Simulation summary

Ca2BiVO6 [Cmc2_1]; r2SCAN; nearest neighbours (V–O) 1.71 Å; nearest neighbours (Bi–O) 2.20 Å; nearest neighbours (Ca–O) 2.29 Å
Mg2Sn3O8 [P6_3mc]; r2SCAN; nearest neighbours (Mg–O) 2.02 Å; nearest neighbours (Sn–O) 2.04 Å
V3Sn [Pm-3n]; r2SCAN; nearest neighbours (V–V) 2.51 Å; nearest neighbours (V–Sn) 2.81 Å
Cu2CdGeTeSe3 [Cm]; r2SCAN+rVV10; nearest neighbours (Cu–Se) 2.40 Å; nearest neighbours (Ge–Se) 2.40 Å; nearest neighbours (Cu–Te) 2.54 Å; nearest neighbours (Cd–Se) 2.65 Å
ErAl3(BO3)4 [R32]; r2SCAN; nearest neighbours (B–O) 1.37 Å; nearest neighbours (Al–O) 1.86 Å; nearest neighbours (Er–O) 2.30 Å
Rb2AgCl3 [Pnma]; r2SCAN+rVV10; nearest neighbours (Ag–Cl) 2.58 Å; nearest neighbours (Rb–Cl) 3.22 Å
K2Co(H2P2O7)2·2H2O [P-1]; r2SCAN+U; nearest neighbours (H–O) 0.98 Å; nearest neighbours (P–O) 1.50 Å; nearest neighbours (Co–O) 2.09 Å; nearest neighbours (K–O) 2.76 Å
PbReO4Cl [Pmn2_1]; r2SCAN; nearest neighbours (Re–O) 1.71 Å; nearest neighbours (Pb–O) 2.49 Å; nearest neighbours (Pb–Cl) 2.82 Å
copper(II) bromide (CuBr2) [C2/m]; r2SCAN+rVV10; nearest neighbours (Cu–Br) 2.42 Å
SmSbO4 [P21/c]; r2SCAN; nearest neighbours (Sb–O) 1.94 Å; nearest neighbours (Sm–O) 2.28 Å
strontium pyroniobate (Sr2Nb2O7) [C2/m]; r2SCAN; nearest neighbours (Nb–O) 1.83 Å; nearest neighbours (Sr–O) 2.45 Å
gamma-Nb4N3; r2SCAN; nearest neighbours (Nb–N) 2.15 Å
HgGeSe [P3m1]; r2SCAN+rVV10; nearest neighbours (Ge–Se) 2.53 Å; nearest neighbours (Hg–Ge) 3.44 Å
MgAl2GeN4 [I-42m]; r2SCAN; nearest neighbours (Ge–N) 1.87 Å; nearest neighbours (Al–N) 1.90 Å; nearest neighbours (Mg–N) 2.06 Å
6R-tantalum disulfide; r2SCAN+rVV10; nearest neighbours (Ta–S) 2.46 Å
SrAg2S2 [P-3m1]; r2SCAN; nearest neighbours (Ag–S) 2.66 Å; nearest neighbours (Sr–S) 2.99 Å
sodium tetrathiostannate (Na4SnS4) [P-42_1c]; r2SCAN; nearest neighbours (Sn–S) 2.41 Å; nearest neighbours (Na–S) 2.80 Å
vanadium monoxide (VO) [Pmmn]; r2SCAN+U; nearest neighbours (V–O) 2.15 Å
LaNiIrO6 [P312]; r2SCAN+U; nearest neighbours (Ir–O) 1.92 Å; nearest neighbours (Ni–O) 1.95 Å; nearest neighbours (La–O) 2.43 Å
YP3O9 [Cc]; r2SCAN; nearest neighbours (P–O) 1.48 Å; nearest neighbours (Y–O) 2.23 Å
AgGaCr4Se8 [F-43m]; r2SCAN; nearest neighbours (Ga–Se) 2.47 Å; nearest neighbours (Cr–Se) 2.48 Å; nearest neighbours (Ag–Se) 2.55 Å
V4O9 [C2/m]; r2SCAN+U; nearest neighbours (V–O) 1.59 Å
NiPt3O6 [Cmmm]; r2SCAN+U; nearest neighbours (Pt–O) 1.96 Å; nearest neighbours (Ni–O) 2.15 Å
Ca2MgN2 [P2_1/c]; r2SCAN; nearest neighbours (Mg–N) 2.12 Å; nearest neighbours (Ca–N) 2.38 Å